Calculated properties

## CaPd5In7 (Imm2)
DFT (r2SCAN) results
mean Bader atomic volume of calcium: 14.6 Å³
mean Bader atomic volume of palladium: 19.9 Å³
mean Bader atomic volume of indium: 20.6 Å³

## orthorhombic YMg₂Rh (Cmcm)
DFT (r2SCAN) results
real relative permittivity (n² − k²) at 633 nm: -3.2
imaginary permittivity ε″ at 633 nm: 15

## C10H23NOZn (P-1)
r2SCAN+rVV10 results
energy spacing of the two uppermost valence bands: 0.38 eV

## triclinic C₁₄H₁₂F₂N₆O₂S (P1̄)
r2SCAN+rVV10 results
minimum hydrogen–nitrogen bond distance d_min: 1.04 Å
minimum carbon–hydrogen bond distance d_min: 1.08 Å
minimum carbon–nitrogen bond distance d_min: 1.15 Å
minimum carbon–fluorine bond distance d_min: 1.34 Å
nearest-neighbour spacing d(N–N): 1.35 Å
minimum oxygen–sulfur bond distance d_min: 1.43 Å

## monoclinic MgPd₃Ag (C2/c)
DFT (r2SCAN) results
real relative permittivity (n² − k²) at 633 nm: -6.4
imaginary permittivity ε″ at 633 nm: 17

## hexagonal Ca₃ZnAl₃Ge₂ (P6̄2m)
DFT (r2SCAN) results
zz component of the Ca electric-field-gradient tensor in its principal axis system: 1.27 ×10²¹ V/m²
calcium electric field gradient (EFG) asymmetry parameter: 0.35
absolute value of eQV_zz/h at the calcium nucleus: 1.25 MHz
highest pure quadrupole resonance frequency of calcium: 0.264 MHz
zz component of the Al electric-field-gradient tensor in its principal axis system: -0.43 ×10²¹ V/m²
aluminum electric field gradient (EFG) asymmetry parameter: 0.63

## tetragonal MgGaRhO₄ (P4₁22)
DFT (r2SCAN) results
calculated bandgap: 2.14 eV

## orthorhombic La₂RuAg (Amm2)
DFT (r2SCAN) results
electron occupation of the 4d subshell per silver atom: 9.7
occupied Ag 4d band center relative to the Fermi level: -5.27 eV

## SrCePuN3 (P21/m)
DFT (r2SCAN) results
ΔHf: -1.38 eV atom⁻¹

## orthorhombic MgAg₃ZnAl (Cmcm)
DFT (r2SCAN) results
44 component of the elastic stiffness tensor in Voigt notation: 53.4 GPa
55 component of the elastic stiffness tensor in Voigt notation: 57.3 GPa
66 component of the elastic stiffness tensor in Voigt notation: 58.4 GPa

## rhombohedral Sc₃O₃(PO₄) (R3m)
DFT (r2SCAN) results
ΔHf: -3.40 eV atom⁻¹

## rhombohedral Ba₂NiTe₃O₁₂ (R3̄m)
r2SCAN+U results
in-plane electron effective mass m*ab: 0.44 m0
effective mass of electrons along the crystallographic c axis: 0.41 m0

## orthorhombic Cr₂CoB₂ (Immm)
DFT (r2SCAN) results
absolute value of eQV_zz/h at the cobalt nucleus: 15.4 MHz
highest pure quadrupole resonance frequency of cobalt: 3.08 MHz
zz component of the B electric-field-gradient tensor in its principal axis system: -0.21 ×10²¹ V/m²
boron electric field gradient (EFG) asymmetry parameter: 0.95
absolute value of eQV_zz/h at the boron nucleus: 0.207 MHz
highest pure quadrupole resonance frequency of boron: 0.118 MHz

## trigonal K₃RuCl₂F₆ (P3̄m1)
DFT (r2SCAN) results
minimum ruthenium–fluorine bond distance d_min: 1.87 Å
minimum potassium–fluorine bond distance d_min: 2.95 Å
minimum potassium–chlorine bond distance d_min: 3.10 Å

## tetragonal MnRh₃Ga₄ (P4/mmm)
DFT (r2SCAN) results
resistivity–mean free path product along the worst axis: 20.4 ×10⁻¹⁶ Ω m²
spin polarization of the current: 20 %

## rhombohedral Mg₂Ir₃Ge (R3̄m)
DFT (r2SCAN) results
Ir-5d N(EF) per eV per Ir atom: 1.17
Ge-4s N(EF) per eV per Ge atom: 0.11
Ge-4p N(EF) per eV per Ge atom: 0.28

## tetragonal Sc₄Ir₃Al₁₆ (P4/mmm)
DFT (r2SCAN) results
zz component of the Sc electric-field-gradient tensor in its principal axis system: 1.24 ×10²¹ V/m²
scandium electric field gradient (EFG) asymmetry parameter: 0.89
absolute value of eQV_zz/h at the scandium nucleus: 6.59 MHz
highest pure quadrupole resonance frequency of scandium: 1.29 MHz

## orthorhombic Y₂CuGa₃ (Pmm2)
DFT (r2SCAN) results
lightness (L*): 74
CIE a*: 6
CIELAB b*: 6
chroma in the CIE L*a*b* colour space: 9

## cubic RuSn (Pm3̄m)
DFT (r2SCAN) results
incompressibility: 192 GPa

## Fe6GaAl5 (Cmmm)
DFT (r2SCAN) results
mean Bader atomic volume of iron: 15.2 Å³
mean Bader atomic volume of gallium: 16.0 Å³
mean Bader atomic volume of aluminum: 9.2 Å³

## tetragonal Nb₃Rh₂Pd (P4/mmm)
DFT (r2SCAN) results
resistivity–mean free path product along the worst axis: 10.8 ×10⁻¹⁶ Ω m²

## monoclinic Ca₂PdRuO₆ (C2/m)
DFT (r2SCAN) results
site-resolved magnetic moment (Pd): -0.26 μ_B
site-resolved magnetic moment (Ru): 1.28 μ_B

## triclinic KNa₂TiCl₆ (P1)
r2SCAN+U+rVV10 shifted to the HSE06 gap results
n(0): 1.68
electronic part of the relative permittivity (εel): 2.82
refractive index n (λ = 589 nm): 1.71
static electronic birefringence: 0.015
birefringence at 589 nm: 0.018
direct absorption onset at α = 1 μm⁻¹: 2.86 eV

## orthorhombic BaYbCo₄O₇ (Pna2₁)
r2SCAN+U results
zz component of the Ba electric-field-gradient tensor in its principal axis system: 3.00 ×10²¹ V/m²
barium electric field gradient (EFG) asymmetry parameter: 0.41
absolute value of eQV_zz/h at the barium nucleus: 17.1 MHz
highest pure quadrupole resonance frequency of barium: 8.80 MHz